Simulation summary

| Formula | Space group | Method | PBEsol coefficient of linear thermal expansion (CLTE) at room temperature, averaged over the three axes [10⁻⁶/K] | Mean linear CTE (300–1000 K, PBEsol) [10⁻⁶/K] | Average Grüneisen parameter at room temperature (PBEsol) | Thermal pressure coefficient αK_T at room temperature (PBEsol) [MPa/K] |
|---|---|---|---|---|---|---|
| Ti5Cu8Ga3 intermetallic | Pm-3m | PBEsol, quasi-harmonic to first order | 13.3 | 13.8 | 1.95 | 5.79 |